First-principles data

## H/Si(111) at a coverage of one H on each first-layer Si, reaction Si-H* + SiCl4 → Si-SiCl3* + HCl (ligand exchange on a hydrogen-ended surface), simulation cell of area 1.15 nm²
RPBE//r2SCAN+rVV10 results
remark: not checked against measurements
adsorption energy before reaction (negative if bound): 0.14 eV
reaction energy (from the separated reactants to the separated products): 0.99 eV
reaction energy (from the separated reactants to the separated products, at the best site found): 0.96 eV
reaction energy (from the separated reactants to the adsorbed products, before desorption): 1.05 eV
desorption energy of the gaseous product: -0.06 eV